Simulation summary

V adatom on Cu(111) by PBEsol (remark: the same calculation in r2SCAN+rVV10 missed its lab check on metal adatoms) → E_b of the adatom relative to the free atom (negative = bound) -3.286 eV
Co adatom on Ag(100) by r2SCAN+rVV10 (remark: this method missed its lab check on metal adatoms) → E_b of the adatom relative to the free atom (negative = bound) -2.898 eV
a single P adatom on bare InAs(110) by rev-vdW-DF2 (remark: not checked against measurements; the adatom is metastable, as it's lower once it enters or rearranges the surface) → E_b of the adatom relative to the free atom (negative = bound) -2.344 eV
Ta adatom on Nb(100) by PBEsol (remark: the same calculation in r2SCAN+rVV10 missed its lab check on metal adatoms) → E_b of the adatom relative to the free atom (negative = bound) -8.264 eV
a single Co adatom on Ru(0001) with Cr in a quarter of its top layer by r2SCAN+rVV10 (remark: this method missed its lab check on metal adatoms; the added element's arrangement is assumed) → E_b of the adatom relative to the free atom (negative = bound) -4.130 eV
Ni adatom on Pd(100) by PBEsol (remark: the same calculation in r2SCAN+rVV10 missed its lab check on metal adatoms) → E_b of the adatom relative to the free atom (negative = bound) -4.562 eV
a single V adatom on Ti(0001) by r2SCAN+rVV10 (remark: this method missed its lab check on metal adatoms) → E_b of the adatom relative to the free atom (negative = bound) -3.986 eV
single Sn adatom on clean TiC(100) by rev-vdW-DF2 (remark: the same calculation in r2SCAN+rVV10 missed its lab check on metal adatoms) → E_b of the adatom relative to the free atom (negative = bound) -2.897 eV